Calculated properties

Crystal; Space group; Case; Method; Cell volume per atom [Å³/atom]
ordered Sc₀.₅Al₀.₅N; R-3m, no. 166; R-3m configuration, 12% heteroatomic pairs; GGA-PBEsol; 9.7
Ba₃GeO₄; Pm-3m, no. 221; -; MACE-MPA-0 (machine-learned potential); 19.9
InCl₂; Pnna, no. 52; -; r²SCAN; 31.7
HfZr2S6; Immm; -; MACE-MPA-0 (machine-learned potential); 20.4
CuSn₄; Ccce, no. 68; (001) biaxial strain, ε = -2%; GGA-PBE; 24.0
ordered Sb₀.₅As₁.₅In; P-6m2, no. 187; -; GGA-PBE; 24.6
ordered Hf₀.₅Ti₀.₅O₂; Pc, no. 7; (001) biaxial strain, ε = -1%; PET-OMat-S (machine-learned potential); 10.9
ordered Cd₀.₂Zn₀.₈Se; I-4m2, no. 119; +0.8% [110] uniaxial strain; PET-OMat-S (machine-learned potential); 24.9